Simulation summary

| crystal | space group | case | functional | result |
|---|---|---|---|---|
| titanium tungsten carbide Ti₃WC₄ | R3̄m | - | PBEsol | average volume per atom 10.0 Å3/atom |
| V₂Pt₃Zn intermetallic | P4/mmm | +0.75% uniaxial strain along [001] | r2SCAN | lowest zone-center optical phonon frequency (negative if imaginary) 63.94 1/cm |